With HSE06, we obtain for the H–N complex (H_i–N_i) in monoclinic hafnium dioxide (P21/c) (charge -1, spin 1/2, about C1 symmetry, nucleus: Hf with 7 O at 2.12 to 2.30 Å, 1 N at 2.21 Å and 1 H at 2.45 Å, 2.21 Å from the atom with the most spin) (remark: this charge is never the stable one; the isotropic part lacks core polarization) a Hf-177 isotropic HFCC of -24.0 MHz and an axial part (A∥ − A_iso)/2 of the ¹⁷⁷Hf hyperfine tensor of -0.52 MHz.